Simulation summary

hydroxylated α-cristobalite SiO2(101) (single silanols, 4.9 OH/nm²), band of the Si-O stretch of OH bonded to Si (mixed with the bend of OH bonded to Si; motion of the slab's own bonds; the higher in wavenumber of 2 such; one mode per cell) at the reacting site after the step O-HfCl2(OH)* + H2O → O-HfCl(OH)2* + HCl (earlier: HfCl4 binds at O-H and loses Cl as HCl, then H2O replaces the grafted group's Cl with OH, releasing HCl), slab model with a cell area of 1.6 nm² by rev-vdW-DF2 (remark: such values missed their lab check in r2SCAN+rVV10; the product may have lower forms) -> harmonic frequency 984 cm^-1